Computed values

Compound, Space group, Theory, Film's extinction coefficient k at 365 nm, Film's refractive index n at 365 nm
rhombohedral Sr₂PdGa, No. 160, "r2SCAN, with independent particles", 1.59, 1.26
cubic Au₃Cd, No. 221, "r2SCAN, with independent particles", 2.42, 1.31
tetragonal La₂BiTe, No. 141, "r2SCAN+rVV10, with independent particles", 1.55, 2.84
tetragonal IrCu, No. 129, "r2SCAN, with independent particles", 3.49, 2.17
double perovskite bismuth nickel manganese oxide, No. 14, "r2SCAN with the gap of HSE06, with independent particles", 1.05, 3.44
triclinic Y₃CuO₆, No. 2, "r2SCAN+U with the gap of HSE06, with independent particles", 0.81, 2.37
monoclinic Y₂RhSi₂, No. 12, "r2SCAN, with independent particles", 2.14, 2.64
rhombohedral Hf₄N₃, No. 160, "r2SCAN, with independent particles", 1.80, 2.01
triclinic BiV₅O₁₀, No. 1, "r2SCAN+U with the gap of HSE06, with independent particles", 0.83, 2.51
cubic Hf₃ZrC₄, No. 221, "r2SCAN, with independent particles", 1.76, 2.60
NaCl-type ZrSe, -, "r2SCAN+rVV10, with independent particles", 1.48, 0.61
Sr3VO6, Cmc21, "r2SCAN with the gap of HSE06, with independent particles", 0.02, 1.53